Computed values

At the r2SCAN level, CaCu₆Ge₂ (space group P4/mmm) shows a shear modulus of 45 GPa and a Young's modulus of 119 GPa.